First-principles data

GGA-PBE predicts that a neutral Li interstitial in ordered Hf0.25Zr0.75O2 (space group Pmm2) (supercell size: 24 atoms) has a net spin moment of the cell of 1 μB and a largest spin moment on one atom of 0.370 μB.